Calculated properties

Sc2TeSe (No. 187), +4.5% [0001] uniaxial strain by LDA -> atomic volume 21.5 Å^3/atom